perovskite cell of 8 SrTiO3 units with co-substitution of 2 Sr by Ba and 2 Ti by Zr, one SQS supercell, lattice and ions fully relaxed; PBEsol (remark: not checked against measurements); relative energy ΔE referenced to 0.75 perovskite SrTiO3 and 0.25 perovskite BaZrO3 105.1 meV per formula unit